Q: What does HISS give for the (100) surface of Ga4AlSb5 [I-4] (9.7 Å film)?
A: The electron affinity is 4.17 eV.

Task: estimate the DFT-r2SCAN result for tetragonal BaLa₂Mn₂O₇ [I4/mmm].
Answer: density of states within about 0.4 eV of the Fermi energy 0.087 states/eV per atom, spin polarization P close to the Fermi level 99.86 % and maximum site-projected spin moment 3.552 μ_B

Task: estimate the DFT-r2SCAN result for monoclinic Ca₂MgRh₂ [C2/m].
Answer: Debye characteristic temperature from elastic data 293.8 K

Q: What does DFT-PBEsol give for rhombohedral Ir₄Co [R-3m]?
A: The density of states within about 0.2 eV of the Fermi energy is 1.003 states/eV per atom, the spin polarization P close to the Fermi level is -10.98 %, the arithmetic mean of the Voigt and Reuss shear moduli is 219.0 GPa, the E_Hill is 543.4 GPa, the elastic stiffness constant C11 is 692.5 GPa and the elastic stiffness constant C12 is 210.2 GPa.

Task: estimate the r²SCAN+D3(BJ)+SOC result for a neutral S vacancy (site 3 of 5) in HfTi4S10 [P-3m1] (45-atom cell, from the pure elements) (remark: doubtful: it includes the strain energy of another functional's geometry).
Answer: ΔEf 2.44 eV

Q: What does DFT-HSE06 give for rhombohedral Ag₆Al [R-3] (remark: doubtful: it includes the strain energy of another functional's geometry)?
A: The formation energy per atom is -0.04 eV/atom.

Task: estimate the r²SCAN+rVV10+SOC result for an In-on-Hf substitution in monoclinic HfSi₂ (hafnium disilicide) [C2/c] (1 in 10).
Answer: density of states within about 0.4 eV of the Fermi energy 0.266 states/eV per atom

Q: What does DFT (LDA) give for a sheet of Hf2ZrNbS8 [Pm] (2 layers)?
A: The density of states within about 0.2 eV of the Fermi energy is 0.347 states/eV per atom.

Task: estimate the GAM result for the neutral Mg vacancy (12-fold site) in hexagonal CaMg₆Cu₆ [P6/mmm] (39-atom cell).
Answer: density of states within about 0.4 eV of the Fermi energy 0.401 states/eV per atom

Task: estimate the DFT-PBEsol result for a C-on-Si substitution (7-fold site) in triclinic Fe₃Al₂Si₃ [P-1] (8.33% C).
Answer: computed HOMO-LUMO gap 0.193 eV

Task: estimate the r²SCAN+D3(BJ) result for rhombohedral Hf₃S₂SeTe₃ [R3].
Answer: lattice parameter a 6.614 Å, cell length c 19.30 Å, mass density 7.230 g/cm³, average nearest-neighbor distance 2.665 Å and mean layer spacing 6.434 Å

Task: estimate the PBEsol+DMFT result for the (11-20) face of rhombohedral CoPt₂Cu [R3m] (4.0 Å film).
Answer: largest long-lived d-shell local moment in the paramagnetic state 1.772 μ_B, maximum equal-time d-shell moment 1.954 μ_B and m*/m_band 2.406

Q: What does PBEsol+DMFT give for the (010) surface of NbWPd2Si2 [P21/m] (3.7 Å film)?
A: The largest long-lived d-shell local moment in the paramagnetic state is 0.197 μ_B, the maximum equal-time d-shell moment is 1.769 μ_B and the m*/m_band is 1.080.

Task: estimate the MACE-MPA-0 (machine-learned potential) result for the (010) surface of ScTiIr [Pnma] (8.6 Å film).
Answer: surface energy σ 1.67 J/m^2

Q: What does rVV10 give for a sheet of Mo2SSe3 [Pmc21] (2 layers)?
A: The computed band-gap energy is 0.97 eV.

Q: What does r²SCAN+rVV10 give for Cu3Au-type MnNi₃ (remark: doubtful: the average over energy may be far from the value at the Fermi level itself, and can even change the other way)?
A: The density of states within about 0.4 eV of the Fermi energy is 0.638 states/eV per atom and the spin polarization P close to the Fermi level is -30.96 %.